DFT results

At the r2SCAN level, a self-supporting film (orientation (100), thickness 0.41 nm) of ditantalum silicide (I4/mcm, No. 140) (4-layer slab, Si-terminated on both sides) shows a separation of atomic planes 1 and 2 from the top after relaxation of 1.152 Å, a separation of atomic planes 2 and 3 from the top after relaxation of 0.860 Å and a separation of atomic planes 3 and 4 from the top after relaxation of 1.152 Å.

At the r2SCAN level, a free-standing 0.78 nm thick (10-11) film of NbSi2 (P6222) (20 atomic layers, both faces Si-terminated and cut 0.67 Å above the next Si layer) (remark: partly reconstructed from the ideal cut) shows a signed vertical separation of layers 1 and 2 from the top after relaxation (negative: layers swapped) of -0.440 Å, a separation of atomic planes 2 and 3 from the top after relaxation of 1.057 Å and a separation of atomic planes 3 and 4 from the top after relaxation of 0.471 Å.

At the r2SCAN level, a self-supporting film (orientation (100), thickness 0.64 nm) of ditungsten nitride (I4_1/amd, No. 141) (3-atomic-layer-thick film) shows a separation of atomic planes 1 and 2 from the top after relaxation of 2.130 Å and a separation of atomic planes 2 and 3 from the top after relaxation of 2.130 Å.

According to r2SCAN, a self-supporting film (orientation (100), thickness 0.69 nm) of niobium arsenide (I4_1md, No. 109) (slab of 4 atomic layers, ordered Cl adlayer (2.4 atoms/nm²) on the top surface) has a separation of atomic planes 1 and 2 from the top after relaxation of 1.626 Å, a separation of atomic planes 2 and 3 from the top after relaxation of 1.816 Å and a separation of atomic planes 3 and 4 from the top after relaxation of 1.636 Å.

According to r2SCAN, a free-standing 1.06 nm thick (110) film of OsAl (Pm-3m) (5 atomic layers) has a separation of atomic planes 1 and 2 from the top after relaxation of 2.123 Å, a separation of atomic planes 2 and 3 from the top after relaxation of 2.106 Å and a separation of atomic planes 3 and 4 from the top after relaxation of 2.106 Å.

At the r2SCAN level, a free-standing 1.19 nm thick (101) film of MoSi2 (I4/mmm) (12 atomic layers, both faces Si-terminated and cut 0.99 Å above the next Mo layer, with 7.4 O atoms/nm² adsorbed in an ordered layer on the top face) shows a separation of atomic planes 1 and 2 from the top after relaxation of 1.013 Å, a separation of atomic planes 2 and 3 from the top after relaxation of 0.918 Å and a separation of atomic planes 3 and 4 from the top after relaxation of 1.019 Å.